Q: What does r²SCAN give for CsZnAs (C2/m) (at 1 GPa)?
A: The longest As bond length in the first coordination shell is 2.586 Å and the volumetric strain is -4.655 %.

Q: What does GGA-PBEsol give for Sn3As2SeS5 (P1) (-1% biaxial strain in the (010) plane)?
A: The longest As bond length in the first coordination shell is 2.451 Å and the perpendicular strain ε_⊥ along the (010) normal is 1.379 %.

Q: What does HSE give for ordered In0.25Ga0.75P0.75As0.25 (Amm2) (-1% uniaxial strain along [001])?
A: The longest As bond length in the first coordination shell is 2.482 Å and the average transverse strain is 0.319 %.

Task: estimate the r²SCAN result for La2Sc3P4As (Imm2) (+1.6% biaxial strain in the (010) plane).
Answer: longest As bond length in the first coordination shell 3.027 Å and perpendicular strain ε_⊥ along the (010) normal -0.656 %